DFT results

Task: estimate the r²SCAN result for a substitutional tin impurity at the silicon site in zinc-blende GeSi (ordered model, neutral).
Answer: diagonal element of the isotropic on-site force-constant matrix of Sn 12.4 eV/Å²

Q: What does HSE06 give for a substitutional tin impurity at the phosphorus site in InP (charge -1)?
A: The diagonal element of the isotropic on-site force-constant matrix of Sn is 11.6 eV/Å².

Q: What does r²SCAN give for Sn on Zn's site in ZnInGaO4 in R3m (ordered model, charge +2)?
A: The on-site IFC of Sn (softest axis) is 26.6 eV/Å², the middle eigenvalue of the on-site force-constant matrix of Sn is 29.0 eV/Å² and the Sn self-force constant along the stiffest principal axis is 29.0 eV/Å².

Q: What does r²SCAN give for a substitutional tin impurity at the carbon site in beta-SiC (neutral)?
A: The diagonal element of the isotropic on-site force-constant matrix of Sn is 27.4 eV/Å².

Task: estimate the r²SCAN result for a substitutional tin impurity at the aluminum site in alpha-Al₂O₃ in R3̄c (charge +1).
Answer: on-site IFC of Sn (softest axis) 31.5 eV/Å², middle eigenvalue of the on-site force-constant matrix of Sn 38.8 eV/Å² and Sn self-force constant along the stiffest principal axis 38.8 eV/Å²

Task: estimate the PBEsol result for Sn on P's site in zinc-blende BP in F-43m (charge -1).
Answer: diagonal element of the isotropic on-site force-constant matrix of Sn 19.9 eV/Å²

Task: estimate the HSE06 result for Sn on Ga's site in zinc-blende GaAs in F-43m (charge +1).
Answer: diagonal element of the isotropic on-site force-constant matrix of Sn 11.8 eV/Å²

Q: What does r²SCAN give for a substitutional tin impurity at the gallium site in GaP (charge +1)?
A: The diagonal element of the isotropic on-site force-constant matrix of Sn is 12.9 eV/Å².